Computed values

Na2SrMnV2O8 (P21/c), interstitial Li | r²SCAN+U | binding energy of one added Li atom: 0.30 eV | voltage for one added Li atom: 0.30 V | volume that one added Li atom takes up: 6.1 Å³ | change of the cell's net moment with one Li atom added: 1 μB
Cu1 In12 O28 V3 (Imm2) | r²SCAN | net moment: 0.0 μB/atom
Al1 Ga15 Ir24 La8 (Cmm2) | r²SCAN | bulk modulus: 183 GPa
CaZrV2O8 (I-4m2) | r²SCAN+rVV10 | volume: 12 Å³/atom
Sc15IrGe32 (Cm) | r²SCAN | energy of formation: -0.5 eV/atom
Be1 Mg1 P4 Sn2 (I-4), substitutional copper on the magnesium site | the study of a defect (r²SCAN, along one configuration coordinate) | width of the defect's emission band at half its height, at 300 K: 0.21 eV | defect's Huang-Rhys factor: 3.9
Hg2 P1 Sb3 Si2 (C2) | r²SCAN+rVV10 | volume: 27 Å³/atom
Ga1 Nb1 Os2 (Fm-3m) | r²SCAN | volume: 15 Å³/atom
Nb2 Pd1 Sn1 (Immm) | r²SCAN, for its lowest face | surface energy: 1.62 J/m² | work function: 4.30 eV
Co1 Ge1 Y1 (Pnma) | r²SCAN | largest atomic moment: 1.37 μB | magnetisation: 0.00 T | size of the spin polarisation at Fermi level: 0.00 % | lead of parallel spins over the best other order: -65 meV per magnetic atom
Bi1 Ga8 Sb7 (F-43m) | r²SCAN+rVV10 | energy of formation: -0.2 eV/atom
ZnInON (Pca21) | r²SCAN+rVV10 | volume: 14 Å³/atom
F16 Mn24 O32 Si7 Zr1 (Cm) | r²SCAN+U | net moment: 0.0 μB/atom
GeMoO2 (P2/c) | r²SCAN+U | largest atomic moment: 1.68 μB | magnetisation: 0.00 T | size of the spin polarisation at Fermi level: 0.00 % | lead of parallel spins over the best other order: -146 meV per magnetic atom
Cd1 Se8 Zn7 (F-43m) | r²SCAN | volume: 23 Å³/atom
Sc2 Si1 Te1 (R-3m) | r²SCAN+rVV10 | energy of the cheapest swap of two unlike atoms: 0.71 eV